{"compound": "AuZnGa₂", "space_group": "P2₁/m", "method": "DFT (r2SCAN)", "resistivity times mean free path along worst axis [×10⁻¹⁶ Ω m²]": 15.9}
{"compound": "BaPtIn", "space_group": "C2/m", "method": "DFT (r2SCAN)", "resistivity times mean free path along worst axis [×10⁻¹⁶ Ω m²]": 55.6}
{"compound": "La₄GaBiO", "space_group": "Cmcm", "method": "r²SCAN+rVV10", "resistivity times mean free path along worst axis [×10⁻¹⁶ Ω m²]": 49.2, "spin polarisation of current [%]": 18}
{"compound": "Sr₄BiAsN", "space_group": "Cmcm", "method": "r²SCAN+rVV10", "resistivity times mean free path along worst axis [×10⁻¹⁶ Ω m²]": 69.8, "spin polarisation of current [%]": -22}
{"compound": "Ba₂SrGa₂Sn₂", "space_group": "Immm", "method": "DFT (r2SCAN)", "resistivity times mean free path along worst axis [×10⁻¹⁶ Ω m²]": 270}
{"compound": "NiPd₄AlAs", "space_group": "P4/mmm", "method": "DFT (r2SCAN)", "resistivity times mean free path along worst axis [×10⁻¹⁶ Ω m²]": 35.0}
{"compound": "LaIr₂Zn₂", "space_group": "P4/mmm", "method": "DFT (r2SCAN)", "resistivity times mean free path along worst axis [×10⁻¹⁶ Ω m²]": 21.9}
{"compound": "VWPt₄", "space_group": "P4/mmm", "method": "DFT (r2SCAN)", "resistivity times mean free path along worst axis [×10⁻¹⁶ Ω m²]": 29.9}
{"compound": "La2Ni4IrSb3", "space_group": "P-4m2", "method": "DFT (r2SCAN)", "resistivity times mean free path along worst axis [×10⁻¹⁶ Ω m²]": 77.1}
{"compound": "Pt₂AuZn", "space_group": "R3̄m", "method": "DFT (r2SCAN)", "resistivity times mean free path along worst axis [×10⁻¹⁶ Ω m²]": 14.1}
{"compound": "Sc₄GaBiN", "space_group": "Cmcm", "method": "DFT (r2SCAN)", "resistivity times mean free path along worst axis [×10⁻¹⁶ Ω m²]": 45.0, "spin polarisation of current [%]": 19}
{"compound": "Y₃As₂S", "space_group": "Immm", "method": "DFT (r2SCAN)", "resistivity times mean free path along worst axis [×10⁻¹⁶ Ω m²]": 25.6}
{"compound": "LaRuAl₃", "space_group": "P6₃/mmc", "method": "DFT (r2SCAN)", "resistivity times mean free path along worst axis [×10⁻¹⁶ Ω m²]": 80.1}
{"compound": "PdSeS", "space_group": "C2/m", "method": "DFT (r2SCAN)", "resistivity times mean free path along worst axis [×10⁻¹⁶ Ω m²]": 538}
{"compound": "Ni₅SiB", "space_group": "P4/mmm", "method": "DFT (r2SCAN)", "resistivity times mean free path along worst axis [×10⁻¹⁶ Ω m²]": 12.1, "spin polarisation of current [%]": -8}
{"compound": "ScHf₂In₃", "space_group": "P4/mmm", "method": "DFT (r2SCAN)", "resistivity times mean free path along worst axis [×10⁻¹⁶ Ω m²]": 42.3}
{"compound": "CoRh₃", "space_group": "P6̄m2", "method": "DFT (r2SCAN)", "resistivity times mean free path along worst axis [×10⁻¹⁶ Ω m²]": 15.3}
{"compound": "Zr₄InBiN₂", "space_group": "P6̄m2", "method": "DFT (r2SCAN)", "resistivity times mean free path along worst axis [×10⁻¹⁶ Ω m²]": 52.7}
{"compound": "ScAu₃Al", "space_group": "C2/m", "method": "DFT (r2SCAN)", "resistivity times mean free path along worst axis [×10⁻¹⁶ Ω m²]": 41.6}
{"compound": "La3Cu4Ge2", "space_group": "C2/m", "method": "DFT (r2SCAN)", "resistivity times mean free path along worst axis [×10⁻¹⁶ Ω m²]": 60.1}
{"compound": "ScIr4ZnGa2", "space_group": "P4/mmm", "method": "DFT (r2SCAN)", "resistivity times mean free path along worst axis [×10⁻¹⁶ Ω m²]": 19.5}
{"compound": "ScZrP", "space_group": "P-62m", "method": "DFT (r2SCAN)", "resistivity times mean free path along worst axis [×10⁻¹⁶ Ω m²]": 48.4}
{"compound": "MgNiIr4Ga2", "space_group": "P4/mmm", "method": "DFT (r2SCAN)", "resistivity times mean free path along worst axis [×10⁻¹⁶ Ω m²]": 19.2, "spin polarisation of current [%]": 54}
{"compound": "Pd₄SnSb", "space_group": "Pnma", "method": "DFT (r2SCAN)", "resistivity times mean free path along worst axis [×10⁻¹⁶ Ω m²]": 19.3}
{"compound": "CaMgAuGa", "space_group": "Amm2", "method": "DFT (r2SCAN)", "resistivity times mean free path along worst axis [×10⁻¹⁶ Ω m²]": 22.3}
{"compound": "YSc₃Hf₂N₆", "space_group": "C2/m", "method": "DFT (r2SCAN)", "resistivity times mean free path along worst axis [×10⁻¹⁶ Ω m²]": 16.0}
{"compound": "Mn3CuAl4", "space_group": "P4/mmm", "method": "DFT (r2SCAN)", "resistivity times mean free path along worst axis [×10⁻¹⁶ Ω m²]": 19.6}
{"compound": "Mn₂Al₁₃", "space_group": "P1̄", "method": "DFT (r2SCAN)", "resistivity times mean free path along worst axis [×10⁻¹⁶ Ω m²]": 26.0}
{"compound": "CaRh6Se8", "space_group": "R-3", "method": "DFT (r2SCAN)", "resistivity times mean free path along worst axis [×10⁻¹⁶ Ω m²]": 42.4}
{"compound": "CaRh4B", "space_group": "P6/mmm", "method": "DFT (r2SCAN)", "resistivity times mean free path along worst axis [×10⁻¹⁶ Ω m²]": 12.2}
{"compound": "Ba₂Pt₆ZnSn", "space_group": "C2/m", "method": "DFT (r2SCAN)", "resistivity times mean free path along worst axis [×10⁻¹⁶ Ω m²]": 61.5}
{"compound": "LaAuZnAl₂", "space_group": "I4̄m2", "method": "DFT (r2SCAN)", "resistivity times mean free path along worst axis [×10⁻¹⁶ Ω m²]": 15.1}